Computed values

| crystal | space group | functional | result |
|---|---|---|---|
| AuIn8Sn2 | C2/m | DFT (r2SCAN) | mean Bader basin volume (Au) 26.7 Å³; mean Bader basin volume (In) 25.7 Å³; mean Bader basin volume (Sn) 29.5 Å³ |
| ordered ScGa4.5Al0.5 | P4/mmm | DFT (r2SCAN) | mean Bader basin volume (Sc) 11.4 Å³; mean Bader basin volume (Ga) 18.7 Å³; mean Bader basin volume (Al) 13.4 Å³ |
| Ba3BiN2 | Cmcm | r2SCAN+rVV10 | mean Bader basin volume (Ba) 30.1 Å³; mean Bader basin volume (Bi) 64.9 Å³; mean Bader basin volume (N) 13.9 Å³ |
| CeCl6Fe | C2/m | r2SCAN+U+rVV10 | mean Bader basin volume (Ce) 17.7 Å³; mean Bader basin volume (Fe) 10.7 Å³; mean Bader basin volume (Cl) 29.7 Å³ |
| CuO5OsTl | C2/c | r2SCAN+U | mean Bader basin volume (Tl) 22.7 Å³; mean Bader basin volume (Cu) 12.2 Å³; mean Bader basin volume (Os) 9.6 Å³; mean Bader basin volume (O) 13.0 Å³ |
| AuFePd | I4mm | DFT (r2SCAN) | mean Bader basin volume (Fe) 10.9 Å³; mean Bader basin volume (Pd) 16.1 Å³; mean Bader basin volume (Au) 18.1 Å³ |
| K2NpO6Sr2 | C2/m | r2SCAN+U | mean Bader basin volume (K) 21.1 Å³; mean Bader basin volume (Sr) 17.6 Å³; mean Bader basin volume (Np) 14.3 Å³; mean Bader basin volume (O) 17.9 Å³ |
| VMnNiPt | Pmmm | DFT (r2SCAN) | mean Bader basin volume (V) 10.0 Å³; mean Bader basin volume (Mn) 10.9 Å³; mean Bader basin volume (Ni) 12.3 Å³; mean Bader basin volume (Pt) 19.4 Å³ |
| Zr2RhZn2In6 | P4/mmm | DFT (r2SCAN) | mean Bader basin volume (Zr) 16.9 Å³; mean Bader basin volume (Rh) 20.2 Å³; mean Bader basin volume (Zn) 18.1 Å³; mean Bader basin volume (In) 22.1 Å³ |
| Rh2VTe6 | C2/m | r2SCAN+rVV10 | mean Bader basin volume (Rh) 17.1 Å³; mean Bader basin volume (V) 11.4 Å³; mean Bader basin volume (Te) 31.0 Å³ |
| Co5InLa12 | Immm | DFT (r2SCAN) | mean Bader basin volume (La) 29.1 Å³; mean Bader basin volume (Co) 24.3 Å³; mean Bader basin volume (In) 44.0 Å³ |
| AgAlY2 | Fm-3m | DFT (r2SCAN) | mean Bader basin volume (Y) 17.5 Å³; mean Bader basin volume (Ag) 29.3 Å³; mean Bader basin volume (Al) 32.2 Å³ |